When the recoil ejection of O from the surface of rutile-phase TiO2(110), bare (kick along the outward normal to the O atom, which has 3 O-Ti bonds to the surface and lies 1.11 Å below the highest atom, 1.15 nm² cell at 0 K, one trajectory after a recoil of 11.02 eV) is calculated with r²SCAN molecular dynamics, the maximum restoring force F_max on O is 5.87 eV/Å, the upward displacement of the O atom at maximum force is 1.42 angstrom, the exit angle relative to the surface normal as the oxygen breaks free is 32 degrees, the lateral translational energy of O upon detachment from the surface is 0.34 eV, the kinetic energy of the substrate when O clears the surface is 1.08 eV and the maximum substrate atom displacement at the moment of O escape is 0.29 angstrom.